First-principles data

Al3PAsSb (Cm) by DFT (r2SCAN) (remark: without LO-TO splitting) -> highest phonon wavenumber at q = 0 (without LO–TO splitting) 421 cm-1
NaCl-type tin monoselenide by PET-OMAD-S (machine-learned potential) (remark: without LO-TO splitting) -> highest phonon wavenumber at q = 0 (without LO–TO splitting) 21 cm-1
Ba3Cr2S6 (I4/mmm) by PET-OMat-S (machine-learned potential) (remark: without LO-TO splitting) -> highest phonon wavenumber at q = 0 (without LO–TO splitting) 383 cm-1
magnesium hafnate (MgHfO<sub>3</sub>) (Cmcm, no. 63) by DFT (r2SCAN) (remark: without LO-TO splitting) -> highest phonon wavenumber at q = 0 (without LO–TO splitting) 702 cm-1
InAu<sub>4</sub>La (F-43m, no. 216), using the LaCu<sub>4</sub>In cell parameters by MACE-MPA-0 (machine-learned potential) (remark: without LO-TO splitting) -> highest phonon wavenumber at q = 0 (without LO–TO splitting) 317 cm-1
RhBiBr<sub>6</sub> (C2, no. 5) by rVV10 (remark: without LO-TO splitting) -> highest phonon wavenumber at q = 0 (without LO–TO splitting) 228 cm-1
Pt<sub>3</sub>W<sub>2</sub> (I4/mmm, no. 139), using the Cr<sub>2</sub>Pt<sub>3</sub> cell parameters by PET-OMat-S (machine-learned potential) (remark: without LO-TO splitting) -> highest phonon wavenumber at q = 0 (without LO–TO splitting) 234 cm-1
cobalt monoboride (CoB) (Pnma, no. 62), +1.5% [001]/[010] shear strain by DFT (r2SCAN) (remark: without LO-TO splitting) -> highest phonon wavenumber at q = 0 (without LO–TO splitting) 738 cm-1